{"compound": "Ag3Zn3In", "space_group": "P63/m", "system": "neutral Ag vacancy, 28-atom cell, from the pure elements", "method": "r2SCAN", "ΔE_f [eV]": 0.46}
{"compound": "Na2NiCrF7", "space_group": "#74", "system": "neutral F-site vacancy (next to 1 Cr and 1 Ni), 44 atoms per supercell, pure elements as reference", "method": "HSE06", "remark": "not the ground state; doubtful: it includes the strain energy of another functional's geometry", "ΔE_f [eV]": 5.55}
{"compound": "Ga6N2PAs3", "space_group": "P1", "system": "neutral O interstitial, 24-atom cell, from the pure elements", "method": "BEEF-vdW", "remark": "doubtful: it includes the strain energy of another functional's geometry", "ΔE_f [eV]": -1.31}
{"compound": "Ir3Ni", "space_group": "#187", "system": "neutral Ni-on-Ir antisite defect (next to 12 Ir), 36-atom supercell, Ir-rich conditions", "method": "HSE06", "remark": "doubtful: it includes the strain energy of another functional's geometry", "ΔE_f [eV]": -0.30}
{"compound": "ScNi2Ga", "space_group": "Fm-3m", "system": "neutral Ni-on-Sc antisite, 32-atom cell, from the pure elements", "method": "PBEsol", "ΔE_f [eV]": 1.55}
{"compound": "Sc12GaAl3", "space_group": "P4/mmm", "system": "neutral Al vacancy (site 2 of 2), 32-atom cell, from the pure elements", "method": "r²SCAN+SOC", "remark": "doubtful: it includes the strain energy of another functional's geometry", "ΔE_f [eV]": 3.72}
{"compound": "Ti3GeO8", "space_group": "#3", "system": "neutral native O interstitial, 24 atoms per supercell, pure elements as reference", "method": "SevenNet-l3i5 (machine-learned potential)", "ΔE_f [eV]": 2.04}
{"compound": "FeMnAl2", "space_group": "#123", "system": "neutral Fe-site vacancy, 32 atoms per supercell, pure elements as reference", "method": "PET-OMat-S (machine-learned potential)", "ΔE_f [eV]": 0.98}
{"compound": "Hf3Zr2VN6", "space_group": "#99", "system": "neutral N-site vacancy (site 4 of 6), 48 atoms per supercell, pure elements as reference", "method": "PBEsol", "remark": "not the ground state; doubtful", "ΔE_f [eV]": 3.13}
{"compound": "LaRhAsO", "space_group": "#129", "system": "neutral Rh-site vacancy, 32 atoms per supercell, pure elements as reference", "method": "rMS-RPBEl", "remark": "doubtful: it includes the strain energy of another functional's geometry", "ΔE_f [eV]": 1.32}
{"compound": "Cd4HgZnTe6", "space_group": "#8", "system": "neutral H interstitial defect, 36 atoms per supercell, pure elements as reference", "method": "r2SCAN", "remark": "doubtful", "ΔE_f [eV]": 1.61}
{"compound": "TiTaB3", "space_group": "Cmcm", "system": "neutral B vacancy (site 3 of 3), 50-atom cell, from the pure elements", "method": "MACE-MPA-0 (machine-learned potential)", "ΔE_f [eV]": 2.68}
{"compound": "Ba3YSb3", "space_group": "#15", "system": "neutral Sb-site vacancy (next to 2 Y), 28 atoms per supercell, pure elements as reference", "method": "PBEsol", "ΔE_f [eV]": 3.30}
{"compound": "Y2RhPt5", "space_group": "#55", "system": "neutral Pt-site vacancy (site 2 of 3), 32 atoms per supercell, pure elements as reference", "method": "BLYP", "remark": "doubtful: it includes the strain energy of another functional's geometry", "ΔE_f [eV]": 1.02}
{"compound": "HfTa2NbC4", "space_group": "#25", "system": "neutral Hf-site vacancy, 32 atoms per supercell, pure elements as reference", "method": "PET-MAD-S 1.6 (machine-learned potential)", "ΔE_f [eV]": 5.76}
{"compound": "Sr3PtGa3Ge2", "space_group": "#157", "system": "neutral Pt-on-Ga antisite defect, 27 atoms per supercell, pure elements as reference", "method": "PBEsol", "ΔE_f [eV]": -0.11}